{"formula": "pyrite FeS₂", "sg": "Pa-3", "xc": "r2SCANh", "θD [K]": 740, "expt.": "Debye temperature 630 K (representative value)"}